Simulation summary

| crystal | space group | case | functional | remark | result |
|---|---|---|---|---|---|
| Rh (metallic rhodium) | Fm-3m, #225 | substitutional Ti on the Rh site at the 1/2⟨110⟩ edge dislocation, Burgers vector 1/2⟨110⟩, line along ⟨112⟩, glide plane (111), one defect per 9.3 Å of line | r²SCAN on PBEsol geometries | this method missed its lab check in other metals | binding energy to the dislocation (positive = attractive) 0.31 eV |
| amorphous Al2O3 layer on a bixbyite-structured In2O3(001) substrate | - | Al atom (bonded to 5 O at 1.84 to 1.96 Å; 5.8 Å into the amorphous Al2O3 from the interface) in a stack | HSE06 ΔSCF | atoms' shifts narrowly missed their lab check; one small model of the interface; the frozen core made Al's shifts 12% off in test molecules | ΔEB(Al 2p) referenced to the average line position inside the a-Al2O3 layer 1.08 eV |